Calculated properties

| formula | space group | case | theory | remark | result |
|---|---|---|---|---|---|
| MgSiO$_3$ in non-crystalline form | - | one H2 molecule, at the minimum-energy site of one simulation cell, centre 2.36 Å from the closest atom of the guest-free glass, closest contact H···O = 2.32 Å | r2SCAN+rVV10 | not checked against measurements; a learned potential made the glass | solution energy (relative to the free gas, negative if bound) 0.03 eV; zero-point energy correction to the solution energy 0.14 eV |
| monoclinic HfO$_2$ | P2$_1$/c | Cu at the Hf position (Cu$_{\mathrm{Hf}}$), charge -1, spin 1, about C1 symmetry, nucleus: Hf with 7 O at 2.03 to 2.26 Å, 3.79 Å from the atom with the most spin | HSE | the ground state is unsure | local spin population from Voronoi analysis 0.006 electrons; local s-channel spin population (PAW-sphere projection) 0.001 electrons; site-projected net spin of p character (PAW sphere) 0.001 electrons; d-orbital spin population in the atom's PAW sphere 0.006 electrons |
| a-InGaZnO (In:Ga:Zn = 2:3:1) | - | O atom (neighbours Ga at 1.83 Å (which has 4 O), Ga at 1.84 Å (3 O), Zn at 1.95 Å (4 O); 2.42 Å from the defect) at an O vacancy (charge +1; the missing O was bonded to 2 In and 1 Ga; nearest metals Ga at 1.8 Å, In at 2.5 Å, In at 2.5 Å, Zn at 2.9 Å and Ga at 3.0 Å) | LAK on r2SCAN geometries | a learned potential made the glass; it may ionize in a larger cell; this form is never the stable one in HSE06 | l = 0 component of the spin population in the atom's PAW augmentation sphere 0.012 electrons; spin-up minus spin-down p occupancy of the atom's PAW sphere 0.050 electrons |
| gaseous IrCp(CO)(PH3) | - | name: carbonyl(cyclopentadienyl)(phosphine)iridium | B2GP-PLYP-D3(BJ)//ωB97X-D3(BJ) | not checked against measurements; the ion is at best metastable | negative-ion vertical detachment energy 1.06 eV |
| gaseous Ta(iPr)Cl4⁻ | - | doublet, anion of: tetrachloro(isopropyl)tantalum | ωB97X-D3(BJ) | - | least positive Hirshfeld spin population of any chlorine atom 0.00; maximum Hirshfeld spin population on a single Cl atom 0.07 |
| interstitial hydrogen in low-density amorphous InGaZnO$_4$ (5.24 g/cm³) | - | mean value over the sites | HSE06 (relaxed in HSE06) | a learned potential made the glass; not checked against measurements; leaves out levels buried in the valence band, so may be too shallow; some of its traps are shallow in r2SCAN, and may ionise in a larger cell | filled Kohn-Sham defect level relative to the conduction band minimum (charge -1, as a hydroxyl beside two trapped electrons) -1.26 eV |
| 3C-SiC (F-43m) with N on 3.12% of the Si sites (1.5×10²¹ cm⁻³) | - | periodic array of neutral dopants, at the undoped r2SCAN lattice, site symmetry 3m, no spin-orbit coupling | HSE06 on r2SCAN geometries | not checked against measurements; one dopant per cell can't show mixed charge states | no. of free carriers per dopant (host conduction or valence band) 0.00 |
| gaseous ZrCl(OiPr) | - | name: chloro(isopropoxo)zirconium | ωB97M-V//ωB97X-D3(BJ) | not checked against measurements; a ground state's spin is unsure | adiabatic ionisation potential (AIP) 6.25 eV |